Computed values

dielectric-dependent PBE0 predicts that an a-Al2Ba2O5 gate dielectric on gallium nitride (remark: a learned potential made the glass) has a calculated insulator gap of 5.55 eV. dielectric-dependent PBE0 predicts that amorphous TaYO4 on 4H-SiC (remark: a learned potential made the glass) has a calculated insulator gap of 5.93 eV. dielectric-dependent PBE0 predicts that an a-La0.7Sr0.3O1.35 gate dielectric on gallium nitride (remark: a learned potential made the glass) has a calculated insulator gap of 4.76 eV.